DFT (PBEsol) predicts that Re substituting for Hf in cotunnite HfO2 (Pnma) (1 in 8) (remark: doubtful: differences from other cells or methods may come from unequal k-meshes, smearings or other settings) has a highest spin moment of any atom of 1.561 μB.

PET-OMat-S (machine-learned potential) gives WCr5 (C2/m) a wavenumber of the lowest-lying optical phonon at the Brillouin zone centre (negative if imaginary) of 153.9 cm⁻¹.

HSE06 hybrid DFT predicts that Y4LuP5 (#87) has a density of states within about 0.4 eV of the Fermi energy of 0.059 states/eV per atom.

rVV10 predicts that a neutral Mo vacancy (site 4 of 4) in Mo4SSe6Te (Pm) (24-atom cell, from the pure elements) (remark: doubtful: the cell, or its vacuum, may be too small for this result) has a formation energy E_f of 4.3 eV.